* Li2CaTa2O7 (lithium calcium tantalum oxide) (Cmcm, No. 63): r²SCAN hole mass (along c) 3.7 m_e, hole mass (along a) 5.0 m_e, hole mass (along b) 6.4 m_e
* TbCOB (Cm, No. 8): r2SCAN shifted to the HSE06 gap refractive index at long wavelengths 1.71, electronic permittivity 2.93, refractive index at 589 nm 1.73, birefringence at long wavelengths 0.029, birefringence at 589 nm 0.030, Abbe number 59
* Al4CO4 (Cmc21): r²SCAN hole mass (along a) 5.5 m_e, hole mass (along c) 11 m_e, hole mass (along b) 16 m_e
* Ca2FeIr3Si4 (calcium iron iridium silicide) (P-4m2, No. 115): r²SCAN states at the Fermi level 0.53 per eV per atom
* Co-Au compound Co8Au (I4/mmm, No. 139): r²SCAN states at the Fermi level per eV per atom of its element (Co 3d) 0.59, states at the Fermi level per eV per atom of its element (Au 5d) 0.14
* NbNi15Si4 (niobium nickel silicide) (P4/mmm, No. 123): r²SCAN formation energy -0.39 eV per atom
* Zr-Pd-Zn compound Zr4PdZn3 (P4/mmm, No. 123): r²SCAN bulk modulus 121 GPa
* Pt2Sb (platinum antimonide) (C2/m, No. 12): r²SCAN nearest neighbours (Pt–Sb) 2.64 Å
* Ti-V-Pt compound Ti5VPt2 (P-4m2, No. 115): r²SCAN field gradient Vzz (V) 2.61 ×10²¹ V/m², field gradient's asymmetry (V) 0.00, quadrupole coupling size (V) 3.28 MHz, highest NQR line (V) 0.704 MHz
* Mn3B (manganese boride) (I-4, No. 82): r²SCAN nearest neighbours (Mn–B) 2.15 Å
* Ag2SiTe3 (Imm2, No. 44): r2SCAN+rVV10 states at Fermi level with spin-orbit coupling 0.10 per eV per atom
* Ac-Hg-Al compound AcHg2Al2 (P4/nmm, No. 129): r²SCAN mean Bader charge (Ac) 1.67 e, mean Bader charge (Hg) -1.86 e, mean Bader charge (Al) 1.03 e
* SmHCl2 (R3m): r2SCAN+rVV10 distance to the next valence band 1.36 eV
* monoclinic silicon diphosphate: r²SCAN mean Bader charge (Si) 3.40 e, mean Bader charge (P) 3.94 e, mean Bader charge (O) -1.61 e
* La2Ir3AlSi4 (P-4m2): r²SCAN mean Bader basin volume (La) 19.8 Å³, mean Bader basin volume (Ir) 24.3 Å³, mean Bader basin volume (Al) 7.8 Å³, mean Bader basin volume (Si) 14.9 Å³
* AgScPaS4 (Imma): r2SCAN shifted to the HSE06 gap refractive index at 589 nm (along a) 2.31, refractive index at 589 nm (along b) 2.56, refractive index at 589 nm (along c) 2.60